First-principles data

BaZrAsPO8 (space group Cm, no. 8) | PBEsol (remark: doubtful: the cell and its end members may not have kept one structure) | energy of mixing from BaZrAs2O8 and BaZrP2O8 in the C2/m structure: 3.089 meV/atom